Simulation summary

Ir2CoPtSi2 (space group P3m1) by HISS → magnetic moment 0.38 μB per atom
Li4Nb4SO7 (space group Cm), (001) plane strained biaxially by +0.75% by DFT (r2SCAN) → electron effective mass 2.41 electron masses